First-principles data

Compound; Case; Functional; Remark; Result
reaction Zn(C2H5)2* → Zn(C2H5)* + C2H5* on Ir(111) precovered with 2.5 Me-amd per nm²; 1.61 nm² cell, Me-amd: N,N'-dimethylacetamidinate; optB88-vdW//rev-vdW-DF2; "the same calculation in rev-vdW-DF2 missed its lab check on clean surfaces' barriers; an adsorbed state may be short-lived; the saddle is mainly another motion than the bond's breaking"; intrinsic activation energy of the surface step, from the adsorbed reactant 0.07 eV
surface reaction CH3OH* → CH3* + OH* on Mo(110) precovered with 2.3 (Cp)/nm²; 1.75 nm² cell; RPBE//rev-vdW-DF2; the reactant is unbound in this method, so this means little; intrinsic activation energy of the surface step, from the adsorbed reactant 0.95 eV
the reaction CH2CCHCCH* → CH2CCH* + CHC* on Al-terminated NiAl(100); -; optB88-vdW//rev-vdW-DF2; the same calculation in rev-vdW-DF2 missed its lab check; "intrinsic activation energy of the surface step, from the adsorbed reactant 1.37 eV; E_a,app (from the gas-phase reactant) -3.19 eV"
the reaction Rh(EtCp)(cod)* → Rh(cyclo[C(CHCH3)CHCHCHCH])(cod)* + H* on Rh(211) precovered with 7.9 O per nm²; 1.78 nm² cell, cod: 1,5-cyclooctadiene; r2SCAN+rVV10//rev-vdW-DF2; "the same calculation in rev-vdW-DF2 missed its lab check on clean surfaces' barriers; the barrier may be too high, as the path starts above the reactants' lowest state; the surface itself rearranges; the layer rearranges into a higher form than its reference, and a lower one may exist; the slab's lower magnetic state isn't used"; intrinsic activation energy of the surface step, from the adsorbed reactant 1.33 eV
the reaction Ru(PF3)* → Ru* + PF3* on Ru(0001) precovered with 5.9 CO per nm²; 1.02 nm² cell; optB88-vdW//rev-vdW-DF2; "the same calculation in rev-vdW-DF2 missed its lab check on clean surfaces' barriers; a bond is so stretched that an adsorbate may be little more than its pieces; a ligand is bound by another atom than usual"; intrinsic activation energy of the surface step, from the adsorbed reactant 0.30 eV
the reaction SiHCl3* → SiCl3* + H* on Si-terminated CoSi2(111) precovered with 6.3 CH2CHCH2 per nm²; 1.12 nm² cell; optB88-vdW//rev-vdW-DF2; "the same calculation in rev-vdW-DF2 missed its lab check on clean surfaces' barriers; the surface itself rearranges; the barrier may be too high, as the path starts above the reactants' lowest state; the layer rearranges into a higher form than its reference, and a lower one may exist; the search may have missed a lower arrangement of the layer; the barrier may be too low, as DFT didn't follow the whole path"; intrinsic activation energy of the surface step, from the adsorbed reactant 2.06 eV
CNH(ads) → NH(ads) + C(ads) on Al-terminated Ni2Al3(10-11); -; RPBE//rev-vdW-DF2; -; intrinsic activation energy of the surface step, from the adsorbed reactant 1.03 eV
the reaction Zr(C2H5)CpCl2* → Zr(C2H4)CpCl2* + H* on Al-terminated D023-ZrAl3(110); -; optB88-vdW//rev-vdW-DF2; "the same calculation in rev-vdW-DF2 missed its lab check; a bond is so stretched that an adsorbate may be little more than its pieces; the barrier may be too low, as DFT didn't follow the whole path; the barrier may be far too high, as the path may not begin at the reactant's lowest pose"; intrinsic activation energy of the surface step, from the adsorbed reactant 0.92 eV